| Compound | Symmetry | Case | Theory | Remark | EA [eV] |
|---|---|---|---|---|---|
| ordered GeSe0.5S0.5(001) surface | P2_1/m | Ge termination above S, from the bulk band edges | HSE | - | 3.47 |
| Cu3CsS2(0001) surface | P-3m1 | a half-occupied layer of Cs termination above S, from the bulk band edges | r2SCAN+rVV10 | - | 1.10 |
| Ru2Si3 | Pbcn | (110) surface, ending in Si over Si and Si, from the bulk band edges | r²SCAN | - | 4.30 |
| Sn2CaO5(001) surface | P-1 | O termination above Sn, from the bulk band edges | HSE | - | 5.23 |
| Ag2MgFeF7 | Imma | (013) surface, ending in 2 F over F, from the bulk band edges | HSE | - | 4.03 |
| ordered Sr0.5Ca0.5MoO4(101) surface | I-4m2 | O termination above Mo, O and 2 O, from the bulk band edges | HSE | - | 4.96 |
| MgSc2O4 | Fd-3m | (110) surface, ending in half a plane of O over half a plane of Sc, half a plane of O and MgScO2, from the bulk band edges | HSE | - | 1.62 |
| Ca3Al2P4 | C2/c | (110) surface, ending in Ca over P, from the bulk band edges | HSE | - | 1.87 |
| samarium ferroborate(11-23) surface | R32 | O termination above 2 O, O and Sm, from the bulk band edges | HSE | 4f levels left out | 4.10 |
| MnSr2O4(001) surface | I4/mmm | O termination above Sr, from the bulk band edges | HSE | - | 2.25 |
| Sr2MgB2O6(001) surface | C2/m | Sr termination above 2 O, from the bulk band edges | HSE | - | -1.38 |
| ordered Cd0.5Zn0.5Se(100) surface | Pmn2_1 | CdZnSe2 termination above CdZnSe2, from the bulk band edges | r2SCAN+rVV10 | - | 4.49 |
| Y2BaS4(001) surface | Pnma | S termination above BaS, from the bulk band edges | r2SCAN+rVV10 | - | 3.73 |
| YAgSn2S4 | P2/m | (100) surface, ending in half a plane of YSn over 2 S, from the bulk band edges | HSE | - | 3.21 |
| Ba3BO3As(0001) surface | P6_3/mmc | a half-occupied layer of As termination above Ba, from the bulk band edges | HSE | - | 2.55 |
| SnY2Te4(20-1) surface | C2/m | Te termination above Y, from the bulk band edges | HSE | - | 4.03 |
| AlBiSr3O6(010) surface | P2_1/c | O termination above SrBi, from the bulk band edges | r²SCAN | - | 0.92 |
| PdGd2BaO5(001) surface | P4/mbm | a half-occupied layer of O termination above BaPd, from the bulk band edges | r²SCAN | - | 3.06 |
| Ga2BaSb2(100) surface | Pnma | GaSb termination above Sb, from the bulk band edges | r2SCAN+rVV10 | - | 4.38 |
| MoScBiO6(0001) surface | P-31c | a half-occupied layer of Bi termination above 3 O, from the bulk band edges | r²SCAN | - | 3.90 |
| ullmannite-type IrBiSe(100) surface | - | BiSe termination above Ir, from the bulk band edges | HSE | - | 4.04 |
| BeCd3Te4(100) surface | P-43m | a half-occupied layer of Cd termination above 2 Te, from the bulk band edges | r2SCAN+rVV10 | - | 3.51 |
| pyrite-type magnesium ditelluride(100) surface | Pa-3 | Te termination above Mg, from the bulk band edges | r2SCAN+rVV10 | - | 3.98 |
| FeLa3SiS7(10-11) surface | P6_3 | a half-occupied layer of S termination above LaS, from the bulk band edges | HSE | - | 3.53 |